DFT results

| crystal | symmetry | case | theory | remark | result |
|---|---|---|---|---|---|
| palladium nickel arsenide (PdNiAs) | P-62m, no. 189 | uniaxially strained by +1.2% along [11-20] | DFT-PBE | - | average DOS within approximately ±0.2 eV of the Fermi level 0.682 states/eV per atom; strain energy per atom 0.516 meV atom⁻¹; uniaxial normal stress (compression negative) 1.015 GPa |
| B2 TiPd | Pm-3m | - | DFT-r2SCAN | - | average DOS within approximately ±0.2 eV of the Fermi level 1.408 states/eV per atom; mean Fermi speed 3.808 10⁵ m/s |
| LiVO2 | P4/mmm | - | LDA+U | not the ground state | average DOS within approximately ±0.2 eV of the Fermi level 0.261 states/eV per atom; mean Fermi speed 3.762 10⁵ m/s; spin polarization near E_F 99.93 %; maximum local spin moment 1.900 Bohr magnetons |
| Ni3RhAl4 | Im-3m | - | DFT (LDA) | - | average DOS within approximately ±0.2 eV of the Fermi level 0.546 states/eV per atom |